Crystal & Space group & System & Functional & Remark & E_vac − E_CBM [eV] \\
\hline
Li2Ba2ZrS5 (010) & #12 & film 6.0 angstroms in thickness & r2SCAN & - & 3.90 \\
AgInTiS3 (010) & #63 & film 15.1 angstroms in thickness & mBEEF & - & 4.41 \\
BaZnSe2 (101) & #84 & film 8.5 angstroms in thickness & r2SCAN & - & 2.88 \\
Pt3TeS4Se & R3 & sheet, 1 layer & LDA & doubtful & 4.21 \\